Formula	Space group	Functional	Remark	Result
monoclinic Lu2O3	-	an optimally tuned hybrid (PBE-based, with a spin-orbit correction)	-	computed band gap indirectness (E_dir − E_g) from the optimally tuned hybrid 0.00 eV
Al2 Cd2 O5	Cc	an optimally tuned hybrid (PBE-based, with a spin-orbit correction)	-	computed band gap indirectness (E_dir − E_g) from the optimally tuned hybrid 0.02 eV
As3 Ba2 Pa1	C2/m	an optimally tuned hybrid (PBE-based, with a spin-orbit correction)	-	computed band gap indirectness (E_dir − E_g) from the optimally tuned hybrid 0.06 eV
RbCuHfS3	Cmcm	an optimally tuned hybrid (PBE-based, with a spin-orbit correction)	-	computed band gap indirectness (E_dir − E_g) from the optimally tuned hybrid 0.01 eV
F3 Ga1 In5 O9 Tl1	P1	an optimally tuned hybrid (PBE-based, with a spin-orbit correction)	-	computed band gap indirectness (E_dir − E_g) from the optimally tuned hybrid 0.04 eV
Cl1 Er1 O4 W1	C2/m	an optimally tuned hybrid (PBE-based)	4f levels left out	computed band gap indirectness (E_dir − E_g) from the optimally tuned hybrid 0.40 eV; tuned short-range Fock exchange fraction α 46.5 %; spread Ω of the Wannier function used in the optimal tuning 1.38 Å²
O3 Pa1 Rb1	Pm-3m	an optimally tuned hybrid (PBE-based, with a spin-orbit correction)	-	computed band gap indirectness (E_dir − E_g) from the optimally tuned hybrid 0.50 eV
Na2BiSbSe4	P2/m	an optimally tuned hybrid (PBE-based, with a spin-orbit correction)	-	computed band gap indirectness (E_dir − E_g) from the optimally tuned hybrid 0.16 eV
Al3 F11	P21/c	an optimally tuned hybrid (PBE-based)	-	computed band gap indirectness (E_dir − E_g) from the optimally tuned hybrid 0.04 eV; tuned short-range Fock exchange fraction α 49.3 %; spread Ω of the Wannier function used in the optimal tuning 0.52 Å²
Be12 C5 Mg1 N2	P-3m1	an optimally tuned hybrid (PBE-based)	-	computed band gap indirectness (E_dir − E_g) from the optimally tuned hybrid 2.13 eV; tuned short-range Fock exchange fraction α 29.1 %; spread Ω of the Wannier function used in the optimal tuning 1.91 Å²
Ir8 Li3 Si8 Ta5 Ti3	Pmm2	an optimally tuned hybrid (PBE-based, with a spin-orbit correction)	-	computed band gap indirectness (E_dir − E_g) from the optimally tuned hybrid 0.25 eV
Bi1 La3 S3	P213	an optimally tuned hybrid (PBE-based, with a spin-orbit correction)	-	computed band gap indirectness (E_dir − E_g) from the optimally tuned hybrid 0.01 eV
Al3 In1 Sb4	Pmn21	an optimally tuned hybrid (PBE-based, with a spin-orbit correction)	-	computed band gap indirectness (E_dir − E_g) from the optimally tuned hybrid 0.00 eV
In1 Na1 Se6 Sn1 Te1	C2	an optimally tuned hybrid (PBE-based, with a spin-orbit correction)	-	computed band gap indirectness (E_dir − E_g) from the optimally tuned hybrid 0.57 eV
Ge1 Se2	Fdd2	an optimally tuned hybrid (PBE-based, with a spin-orbit correction)	-	computed band gap indirectness (E_dir − E_g) from the optimally tuned hybrid 0.03 eV
monoclinic GaTe	C2/m	an optimally tuned hybrid (PBE-based, with a spin-orbit correction)	-	computed band gap indirectness (E_dir − E_g) from the optimally tuned hybrid 0.02 eV